DFT results

Crystal & Symmetry & Functional & Plasma frequency ω$_p$ [eV] & Fermi velocity v$_F$ (rms) [×10⁵ m/s] & ρλ [×10⁻¹⁶ Ω m²] & ω$_p$,min [eV] & Maximum Drude plasma frequency [eV] & Product of resistivity and electron mean free path along the most favourable axis [×10⁻¹⁶ Ω m²] \\
\hline
ordered MgIn$_{0.5}$Ga$_{1.5}$ & C2/c & r2SCAN & 7.10 & 10.1 & 10.4 & 6.79 & 7.34 & 9.87 \\
Li$_2$CaLuF$_8$ & I-4 & r2SCAN & 0.78 & 0.58 & 49.4 & 0.64 & 0.84 & 42.1 \\
Ba$_2$Sr$_4$Bi$_3$O$_2$ & I4/mmm & r2SCAN+rVV10 & 1.81 & 2.83 & 49.1 & 0.75 & 2.15 & 34.7 \\
Hf$_2$Pt$_9$Bi & P4/mmm & r2SCAN & 2.30 & 3.49 & 34.6 & 1.67 & 2.55 & 27.9 \\